DFT results

With DFT (r2SCAN), we obtain for MgCd$_2$O$_3$ (Cmc2$_1$) a ΔE$_f$ of -1.8 eV atom⁻¹.
Calculations on CuInSiSe$_4$ (I$\bar{4}$) with r2SCAN+rVV10 yield a shear modulus of 21 GPa and a Young's modulus of 54 GPa.